{"compound": "monoclinic hafnium(IV) oxide", "system": "V_O–Ca_Hf complex, charge -2, on the O site with 3 Hf at 2.04 to 2.14 Å, atom: O with 2 Hf at 1.96 to 2.05 Å and 1 Ca at 2.20 Å, 2.2 Å from the defect", "method": "r2SCAN meta-GGA", "remark": "the vacancy's electrons may be shared out unevenly", "Bader charge of O (ground state) [e]": -1.29, "change in the Bader charge of O (from the perfect crystal) [e]": 0.00}
{"compound": "monoclinic zirconium(IV) oxide", "space_group": "P2₁/c", "system": "Ga_Zr–C_O complex, O site (3 × Zr, 2.05–2.16 Å), q = +1", "method": "r2SCAN meta-GGA", "Bader charge of O (one atom 4.1 Å from the defect's centre) [e]": -1.31, "Bader charge of O (one atom 5.0 Å from the defect's centre) [e]": -1.34}
{"compound": "HfZrO4", "space_group": "Pc", "system": "Sc on Hf's site next to Ti on Hf's site, polar orthorhombic phase, Hf and Zr in alternate (001) planes, charge -1", "method": "r2SCAN meta-GGA", "Bader charge of O (one atom 2.9 Å from the defect's centre) [e]": -1.36, "Bader charge of O (one atom 3.0 Å from the defect's centre) [e]": -1.33, "Bader charge of O (one atom 3.1 Å from the defect's centre) [e]": -1.28, "Bader charge of Zr (one atom 3.3 Å from the defect's centre) [e]": 2.66, "Bader charge of O (one atom 3.7 Å from the defect's centre) [e]": -1.31, "Bader charge of O (one atom 3.8 Å from the defect's centre) [e]": -1.33}
{"compound": "hexagonal La2O3", "space_group": "P-3m1", "system": "Y on La's site next to interstitial O, charge 0, on the O site with 6 La at 2.73 Å", "method": "r2SCAN meta-GGA", "Bader charge of O (one atom 3.8 Å from the defect's centre) [e]": -1.37, "Bader charge of O (one atom 4.2 Å from the defect's centre) [e]": -1.37, "Bader charge of O (one atom 4.4 Å from the defect's centre) [e]": -1.37, "Bader charge of La (one atom 4.6 Å from the defect's centre) [e]": 2.09, "Bader charge of O (one atom 4.8 Å from the defect's centre) [e]": -1.35, "Bader charge of O (one atom 4.9 Å from the defect's centre) [e]": -1.37}
{"compound": "beta-gallium sesquioxide", "system": "C_O–Be_Ga complex, charge state +1, O site with 3 Ga neighbours at 1.84–1.94 Å and Ga site with 4 O neighbours at 1.84–1.87 Å", "method": "r2SCAN meta-GGA", "Bader charge of O (one atom 3.8 Å from the defect's centre) [e]": -1.29, "Bader charge of Ga (one atom 4.0 Å from the defect's centre) [e]": 1.97, "Bader charge of O (one atom 4.5 Å from the defect's centre) [e]": -1.30}